triclinic MgCdSn2P2As2 (#1) was studied in mBJ, where its direction-averaged hole mass m_h (harmonic mean) equals 0.260 m0.
Within r2SCAN, trigonal BaSrAg2Sb2 (#164) (remark: doubtful: the gap is so narrow that the bands may be inverted) is found to have a direction-averaged hole mass m_h (harmonic mean) of 0.092 m0.
Within r2SCAN, trigonal YInW2O8 (#164) (remark: doubtful) is found to have a direction-averaged hole mass m_h (harmonic mean) of 2.106 m0.
rhombohedral In4Al4PAs7 (#160) was studied in PBEsol+D3, where its direction-averaged hole mass m_h (harmonic mean) equals 0.177 m0.
trigonal CdHgZn2Se4 (#156) was studied in TM, where its direction-averaged hole mass m_h (harmonic mean) equals 0.163 m0.
monoclinic Cd2HgZnTe4 (#6) was studied in PBEsol (remark: doubtful: the gap is so narrow that the bands may be inverted), where its direction-averaged hole mass m_h (harmonic mean) equals 0.064 m0.
trigonal BiTeF (#156) was studied in r2SCAN+D3(BJ), where its direction-averaged hole mass m_h (harmonic mean) equals 0.475 m0.
Within r2SCAN, Mg2CdZnSe4 (P-4m2) is found to have a direction-averaged hole mass m_h (harmonic mean) of 0.437 m0.